r2SCAN + spin-orbit coupling gives holes in keatite (SiO2) in P43212 (remark: The holes are so heavy that they may hop rather than move in bands, which the calculation assumes) a thermopower at 300 K for a doping level of 1e+18 cm⁻³ of 764 uV/K, a thermopower at 300 K for a doping level of 1e+19 cm⁻³ of 566 uV/K, a thermopower at 300 K for a doping level of 1e+20 cm⁻³ of 367 uV/K and a thermopower at 300 K for a doping level of 1e+21 cm⁻³ of 167 uV/K.

r2SCAN + spin-orbit coupling predicts that p-type carriers in triclinic ScPSe₂S₂ in P1̄, no. 2 has a thermopower at 300 K for a doping level of 1e+18 cm⁻³ of 649 uV/K, a thermopower at 300 K for a doping level of 1e+19 cm⁻³ of 451 uV/K, a thermopower at 300 K for a doping level of 1e+20 cm⁻³ of 257 uV/K and a thermopower at 300 K for a doping level of 1e+21 cm⁻³ of 96 uV/K.

r2SCAN + spin-orbit coupling gives p-type carriers in orthorhombic YSeS in Immm, no. 71 (remark: The undoped crystal's own electrons and holes change the coefficient by 10 μV/K or more up to 10¹⁸ per cm³ at 600 K and up to 10²⁰ at 900 K, and the second set's often at heavier doping and lower temperature too. Those values, of which some even have their sign reversed, hang on the gap, and on giving electrons and holes the same relaxation time. r2SCAN usually makes a gap too narrow. HSE06 gives these bands a gap of 1.24 eV) a thermopower at 300 K for a doping level of 1e+18 cm⁻³ of 594 uV/K, a thermopower at 300 K for a doping level of 1e+19 cm⁻³ of 398 uV/K, a thermopower at 300 K for a doping level of 1e+20 cm⁻³ of 215 uV/K and a thermopower at 300 K for a doping level of 1e+21 cm⁻³ of 67 uV/K.

r2SCAN + spin-orbit coupling gives conduction electrons in orthorhombic Ba₃SnO₄ in Pmn2₁, no. 31 a thermopower at 300 K for a doping level of 1e+18 cm⁻³ of -539 uV/K, a thermopower at 300 K for a doping level of 1e+19 cm⁻³ of -344 uV/K, a thermopower at 300 K for a doping level of 1e+20 cm⁻³ of -172 uV/K and a thermopower at 300 K for a doping level of 1e+21 cm⁻³ of -61 uV/K.